DFT results

## PdCl<sub>2</sub> (Immm, #71)
HSE06 hybrid DFT results
calculated energy band gap: 2.03 eV

## Rb<sub>2</sub>NaTmCl<sub>6</sub> (Fm-3m, #225)
r2SCAN0 results
remark: 4f levels left out
calculated energy band gap: 7.62 eV

## W<sub>3</sub>TeSe<sub>5</sub> (Cm, #8)
HSE06 hybrid DFT results
calculated energy band gap: 1.38 eV

## LiCuSe (P4/nmm, #129)
HSE06 hybrid DFT results
calculated energy band gap: 1.81 eV